DFT results

formula & case & method & remark & passivation reaction energy (negative if exothermic) exchanging atoms with H2 molecules (Fermi level at mid-gap of amorphous In3GaZn2O8) [eV] \\
\hline
O-site N with added H close to the a-Al$_{2}$O$_{3}$/a-In$_{3}$GaZn$_{2}$O$_{8}$ interface & 2.4 Å into the a-In$_{3}$GaZn$_{2}$O$_{8}$ from interface 1 & HISS & one site in one model; includes a wider rearrangement of the stack; its depth differs with its charge; the passivant doesn't stay bonded at the defect; not checked against measurements & -0.93 \\